Crystal	Symmetry	Functional	Result	measured
calcium hydroxychloride	P6_3mc	r2SCAN	density ρ 2.42 g/cm^3; formation energy ΔEcp relative to the most competing phases -62 meV per atom; E_coh 4.49 eV atom⁻¹	-
CaSr2BN3	P4/mmm	r2SCAN	density ρ 3.85 g/cm^3; formation energy ΔEcp relative to the most competing phases 18 meV per atom; E_coh 4.89 eV atom⁻¹	-
Pb3Zr5B	P6_3/mcm	r2SCAN	density ρ 9.44 g/cm^3; formation energy ΔEcp relative to the most competing phases -51 meV per atom; E_coh 5.33 eV atom⁻¹; total density of states (TDOS) at EF 0.46 per eV per atom	-
PdBaNaH3	P6_3/mmc	r2SCAN	density ρ 4.64 g/cm^3; formation energy ΔEcp relative to the most competing phases -8 meV per atom; E_coh 2.88 eV atom⁻¹	-
MnBe2	P63/mmc	r2SCAN	density ρ 4.32 g/cm^3; E_coh 3.84 eV atom⁻¹; total density of states (TDOS) at EF 0.136 per eV per atom	density 4.494 g/cm³ (X-ray density)
MoCsF4	P4/mmm	r2SCAN	density ρ 4.44 g/cm^3; formation energy ΔEcp relative to the most competing phases 22 meV per atom; E_coh 4.42 eV atom⁻¹	-
RuFeSi2	Fm-3m	r2SCAN	density ρ 7.77 g/cm^3; formation energy ΔEcp relative to the most competing phases 83 meV per atom; E_coh 5.47 eV atom⁻¹; total density of states (TDOS) at EF 0.08 per eV per atom	-
actinium bromide	P6_3/m	r2SCAN	density ρ 5.66 g/cm^3; formation energy ΔEcp relative to the most competing phases -429 meV per atom	density 5.85 g/cm³ (printed as specific gravity)
Na2GeRuO6	P1	r2SCAN	density ρ 4.44 g/cm^3; formation energy ΔEcp relative to the most competing phases 51 meV per atom; E_coh 4.46 eV atom⁻¹	-
LiV4O5	P-1	r2SCAN+U	density ρ 5.06 g/cm^3; formation energy ΔEcp relative to the most competing phases 0 meV per atom	-
Be2MgH6	P1	r2SCAN	density ρ 1.02 g/cm^3; E_coh 2.72 eV atom⁻¹	-
Pt4BaRb	Cmmm	r2SCAN	density ρ 11.80 g/cm^3; total density of states (TDOS) at EF 0.36 per eV per atom	-
AgCsCl2	Pna2_1	r2SCAN	density ρ 3.89 g/cm^3; formation energy ΔEcp relative to the most competing phases 48 meV per atom; E_coh 2.96 eV atom⁻¹	-
Y2ScB5	Cmcm	PBE	density ρ 4.48 g/cm^3; formation energy ΔEcp relative to the most competing phases 37 meV per atom; E_coh 6.07 eV atom⁻¹; total density of states (TDOS) at EF 0.37 per eV per atom	-
potassium metavanadate	Pma2	r2SCAN+rVV10	density ρ 2.94 g/cm^3; E_coh 5.41 eV atom⁻¹	KVO3 (orthorhombic, Pbcm): density 2.848 g/cm³ (calculated from measured cell, X-ray density)
WNiLa2O6	P-1	r2SCAN+U	density ρ 8.08 g/cm^3; formation energy ΔEcp relative to the most competing phases 157 meV per atom	-